## HfTeS [C2/m], temperature: 600, bands: hse06, doping: 20
Boltzmann transport with scattering in proportion to the density of states (r²SCAN's bands fitted to HSE06's, with spin-orbit coupling) results
Seebeck coefficient at 600 K and an electron concentration of 10²⁰ cm⁻³ with a scattering rate proportional to the density of states: 102 uV/K
S (p = 10²⁰ cm⁻³, T = 600 K, τ⁻¹ ∝ DOS): 139 uV/K